Simulation summary

* Ge2O3(SO4) (Pmn21), (010) surface, ending in O (out of 3 O) over S, 2 O (out of 3 O) and O, from the bulk band edges: HSE06 ionization potential 10.5 eV
* barium palladium telluride BaPdTe (P6<sub>3</sub>/mmc, No. 194), (0001)-oriented surface, terminated by half a layer of Ba over PdTe: r2SCAN+rVV10 (remark: The ionisation energy lies outside the usual range, so it may be wrong) outer atoms move out from slab middle (Ba) -0.36 Å
* silver magnesium aluminum selenide AgMg<sub>2</sub>AlSe<sub>4</sub> (I-42m, No. 121), (101)-oriented surface, terminated by half a layer of Ag over Se, from the bulk band edges: r2SCAN+rVV10 electron affinity 3.7 eV
* tin thiohypodiphosphate (Sn<sub>2</sub>P<sub>2</sub>S<sub>6</sub>) (R-3, No. 148): r2SCAN+rVV10 exfoliation energy 14.2 meV/Å², exfoliation energy 54 meV/atom, layer ionisation energy 5.97 eV
* yttrium carbide Y<sub>4</sub>C<sub>3</sub> (I-43d, No. 220), (100)-oriented surface, terminated by half a layer of C over 2 Y: r²SCAN outer atoms move out from slab middle (C) -1.66 Å
* magnesium cadmium telluride MgCd<sub>4</sub>Te<sub>5</sub> (I-4m2, No. 119), cadmium self-interstitial (Cd<sub>i</sub>): r2SCAN+rVV10 with HSE06 band edges (remark: further charges may be stable) emission width at 300 K (hole capture at charge +1) 0.29 eV
* strontium bismuth oxide Sr<sub>3</sub>BiO<sub>6</sub> (R-3, No. 148), (11-23)-oriented surface, terminated by O over 2 O: r²SCAN work function 4.4 eV
* Si<sub>3</sub>C (P-4m2, No. 115), (001)-oriented surface, terminated by Si over Si and C and, on the other side, terminated by Si over C: r²SCAN mean surface energy 1.81 J/m², mean tensile surface stress averaged over directions 5.6 N/m
* hexagonal lanthanum oxide, strontium–hydrogen defect pair (Sr<sub>La</sub>–H<sub>i</sub>): HSE06 net spin moment (charge 0) 0 μB, net spin moment (charge -2) 0 μB
* La<sub>3</sub>Cu<sub>4</sub>P<sub>4</sub>O<sub>2</sub> (I4/mmm, No. 139), (101)-oriented surface, terminated by half a layer of La over Cu: r²SCAN outer atoms move out from slab middle (La) -0.17 Å
* defect chalcopyrite zinc gallium telluride, gallium-site vacancy (V<sub>Ga</sub>), 2b (0, 0, 0.5): HSE06 (remark: further charges may be stable) transition level above valence band (-1/-2) 0.87 eV, transition level below conduction band (-1/-2) 0.93 eV, transition level above valence band (-2/-3) 1.21 eV, transition level below conduction band (-2/-3) 0.59 eV
* beta-silicon nitride (P6<sub>3</sub>/m, No. 176), carbon-for-nitrogen substitution (C<sub>N</sub>), defect on 2c at 1/3, 2/3, 0.25, in the growth limit where it forms most readily: r2SCAN with HSE06 band edges formation energy with Fermi level at valence band top (charge +1) 0.84 eV, formation energy with Fermi level at valence band top (charge 0) 1.78 eV, formation energy with Fermi level at valence band top (charge -1) 4.42 eV